Calculations on LaMg6Zn2(112) in P4/mmm with RPBE yield an adsorption energy of N2 by RPBE of -0.18 eV.